DFT results

formula, case, theory, remark, d(Ni–N) in the adsorbate [Å], d(C–N) in the adsorbate [Å]
Ni(dmap) adsorbed on Ni/Si-terminated NiSi(111) precovered with 10.4 O per nm², "1.54 nm² cell, dmap: 1-dimethylamino-2-propoxide", rev-vdW-DF2, the surface itself rearranges; the layer rearranges into a lower form than its reference; the layer has a lower arrangement that the search missed; may include a further rebuilding of the surface, 2.08, 1.49